Computed values

r²SCAN+rVV10 run on Fm-3m Ir(100) on Fm-3m NiO(100) finished: minimum distance across the interface d_min = 2.13 angstrom, interface dipole = 1.53 eV
r²SCAN+rVV10 run on film of P63/mmc ZrNi3(0001) on P-6m2 InSe(0001) finished: minimum distance across the interface d_min = 2.27 angstrom, interface dipole = -0.184 eV
r²SCAN+rVV10 run on film of P63/mmc NbSe2(0001) on Fd-3m Si(110), lattice match 3 finished: minimum distance across the interface d_min = 2.35 angstrom, interface dipole = 1.15 eV
r²SCAN+rVV10 run on film of Fm-3m Rh2P(110) on R-3m Ba3V2O8(01-12) finished: minimum distance across the interface d_min = 2.13 angstrom, interface dipole = 1.52 eV